At the DFT-r2SCAN level, Ti2Mn3Ge in P63/mmc shows a C11 of 220 GPa, a C12 of 27.8 GPa, a C13 of 29.0 GPa, a C33 of 249 GPa and a C44 of 82.7 GPa.
At the DFT-r2SCAN level, tetragonal scandium nickel germanide (Sc$_{5}$Ni$_{2}$Ge) in I4/mcm shows a C11 of 118 GPa, a C12 of 76.2 GPa, a C13 of 74.0 GPa, a C33 of 99.4 GPa, a C44 of 42.2 GPa and a C66 of 28.9 GPa.
At the DFT-r2SCAN level, La2Rh2AsPO2 in P4mm shows a C11 of 192 GPa, a C12 of 58.8 GPa, a C13 of 72.8 GPa, a C33 of 125 GPa, a C44 of 43.7 GPa and a C66 of 43.5 GPa.
At the r²SCAN+rVV10 level, monoclinic C$_{10}$H$_{12}$Cl$_{2}$N$_{2}$Si in C2/c shows a C46 of 0.4 GPa.
At the DFT-r2SCAN level, orthorhombic Sr-Ca-Pt compound SrCaPt in Pnma shows a C44 of 24.6 GPa, a C55 of 17.5 GPa and a C66 of 25.0 GPa.
At the DFT-r2SCAN level, orthorhombic V-W-Mo compound VW$_{3}$Mo$_{4}$ in Pmmm shows a C11 of 503 GPa, a C12 of 171 GPa, a C13 of 171 GPa, a C22 of 450 GPa, a C23 of 223 GPa and a C33 of 446 GPa.
At the r²SCAN+rVV10 level, monoclinic PdN$_{2}$F$_{3}$ in C2/m shows a C11 of 22.8 GPa, a C12 of 14.0 GPa, a C13 of 11.2 GPa, a C22 of 133 GPa, a C23 of 13.7 GPa and a C33 of 26.0 GPa.
According to DFT-r2SCAN, orthorhombic rhodium vanadium silicide (Rh$_{2}$VSi) in Cmcm has a C44 of 121 GPa, a C55 of 106 GPa and a C66 of 92.4 GPa.
At the DFT-r2SCAN level, rhombohedral La-Mg-Al compound La$_{2}$Mg$_{3}$Al in R$\bar{3}$m shows a C11 of 82.6 GPa, a C12 of 26.2 GPa, a C13 of 23.9 GPa, a C33 of 83.6 GPa, a C44 of 24.9 GPa and a C14 of 1.0 GPa.
At the DFT-r2SCAN level, orthorhombic lanthanum zinc aluminum silicide (LaZn$_{2}$AlSi) in Imm2 shows a C11 of 142 GPa, a C12 of 44.5 GPa, a C13 of 53.9 GPa, a C22 of 144 GPa, a C23 of 66.4 GPa and a C33 of 148 GPa.
At the DFT-r2SCAN level, orthorhombic strontium bismuth oxide (Sr$_{2}$BiO$_{4}$) in Pbam shows a C44 of 57.0 GPa, a C55 of 40.1 GPa and a C66 of 50.3 GPa.
At the r²SCAN+rVV10 level, Cs2Sn3Sb2S10 in P21/c shows a C11 of 27.3 GPa, a C12 of 10.6 GPa, a C13 of 12.0 GPa, a C22 of 25.3 GPa, a C23 of 5.9 GPa and a C33 of 53.9 GPa.